4H-Ge (space group P63/mmc), -0.8% uniaxial strain along [11-20]
functional: SG4
computed band-gap energy: 0.00 eV

Sc₃Ru₂Zn (space group P4/mmm)
functional: DFT-HSE06
DOS within ~0.2 eV of EF: 0.523 states/eV per atom

Mg5S4Te (space group I-4m2), -2% biaxial strain in the (001) plane
functional: DFT-r2SCAN
static relative permittivity: 6.6

La₂PtSe (space group R3̄m)
functional: MACE-MPA-0 (machine-learned potential)
average volume per atom: 28.8 Å3/atom

AgCd₂AlSe₄ (space group I4̄2m)
functional: DFT-r2SCAN
remark: doubtful
harmonic mean of the directional hole effective masses: 0.457 m_e

Sn₄SSeTe₂ (space group R3m), (112̄0) biaxial strain, ε∥ = +3.6%, ε⊥ = 0
functional: revPBE0
average in-plane stress (σxx + σyy)/2 (tensile > 0): 1.808 GPa

Ti₃Mo₂Si₂C₇ (space group R3m)
functional: SevenNet-0 (machine-learned potential)
ΔEf: -0.06 eV/atom

KLu₂NbO₆ (space group C2/m)
functional: PBE0+SOC
computed band-gap energy: 5.94 eV